DFT results

[r2SCAN shifted to the HSE06 gap] EuGe(PO4)2 (C2/m, monoclinic): refractive index at long wavelengths = 1.69, electronic permittivity = 2.84, refractive index at 589 nm = 1.71, birefringence at long wavelengths = 0.052, birefringence at 589 nm = 0.068, Abbe number = 23
[r²SCAN] Mg4ZnO5 (C2/m): electron density of states mass = 0.35 m_e, effective density of conduction states at 300 K = 5.3e+18 per cm³, distance to the next conduction band = 4.15 eV, hole mass = 1.8 m_e, hole density of states mass = 3.2 m_e, effective density of valence states at 300 K = 1.4e+20 per cm³
[r2SCAN shifted to the HSE06 gap] Ca2NpO5 (Cmcm, orthorhombic): refractive index at 589 nm (along a) = 1.86, refractive index at 589 nm (along b) = 1.89, refractive index at 589 nm (along c) = 1.95
[r²SCAN] Ca3Zn2Al4 (C2/m, monoclinic): wavelength (dip in reflectance) = 400 nm, reflectance (dip in reflectance) = 51 %